{"compound": "PdAu2In3", "space_group": "Cmmm", "system": "Ag substituting for Pd, 1 in 6", "method": "PET-OMAD-S (machine-learned potential)", "remark": "doubtful: it relaxed to a cell whose proportions differ from the given one's by over 8%", "energy of substitution [eV]": 0.44}
{"compound": "MgZn2Te3", "space_group": "Imm2", "system": "In substituting for Zn, 1 in 10", "method": "PET-OMat-S (machine-learned potential)", "energy of substitution [eV]": 0.74}
{"compound": "NbMo3CN3", "space_group": "P3m1", "system": "N-site Se (site 2 of 3), 1 in 12", "method": "LDA", "remark": "doubtful: it includes the strain energy of another functional's geometry", "energy of substitution [eV]": 5.11}
{"compound": "Ge3N4", "space_group": "I-43d", "system": "Ge-site Ga, 1 in 12", "method": "LDA", "remark": "doubtful: it includes the strain energy of another functional's geometry", "energy of substitution [eV]": 0.78}
{"compound": "Nb4S3Se5", "space_group": "P3m1", "system": "Br substituting for Se (site 5 of 5), 1 in 15", "method": "PBE+D3(BJ)", "energy of substitution [eV]": -0.53}
{"compound": "MgB2TiO6", "space_group": "R-3", "system": "Ti-site Sb, 1 in 4", "method": "MACE-MPA-0 (machine-learned potential)", "energy of substitution [eV]": 5.20}
{"compound": "NiSi3P4", "space_group": "Fmm2", "system": "Si-site Tl (site 2 of 2), under +0.75% of biaxial strain in the (110) plane, 1 in 12", "method": "PBEsol", "energy of substitution [eV]": 1.65}
{"compound": "InAl2P2As", "space_group": "P3m1", "system": "P-site O (next to 1 Al and 3 In), 1 in 8", "method": "PW91", "remark": "doubtful: it includes the strain energy of another functional's geometry", "energy of substitution [eV]": -1.75}